formula  symmetry  system  method  remark  result
Si  Fd-3m, No. 227  (3 1 0) face, 18.1 Å slab with stepped termination, surface cell a = 10.18 Å, b = 10.18 Å, γ = 115°, one of its two surfaces, Si site at depth 0.55 Å from the outermost atom  r²SCAN  -  net Bader charge -0.24 e; minimum Si-Si distance 2.26 Å
SiO2  P4_2/mnm, No. 136  (0 0 1) face, rutile-type, 16.0 Å slab, stepped cut in a 5.92 × 5.92 Å cell, Si atom 0.49 Å below the outermost atom  r²SCAN  may depend on the slab's thickness  net Bader charge 3.19 e; shortest silicon-oxygen distance 1.619 Å
Zn  P6_3/mmc, No. 194  (11-20) face, 15.7 Å thick slab, stepped cleavage, 4.52 × 9.84 Å surface cell, Zn atom 0.82 Å below the topmost atom  r²SCAN  may depend on the slab's thickness  net Bader charge -0.03 e; minimum Zn-Zn distance 2.562 Å
HfC  Fm-3m, No. 225  (1 1 1) face, 16.1 Å slab with stepped termination, surface cell a = 6.56 Å, b = 6.56 Å, γ = 60°, one of its two surfaces, Hf site at depth 1.12 Å from the outermost atom  r²SCAN  r2SCAN probably overstates the clean faces' magnetism; may depend on the slab's thickness  net Bader charge 1.61 e; shortest hafnium-carbon distance 2.125 Å; on-site magnetic moment m 0.24 μ_B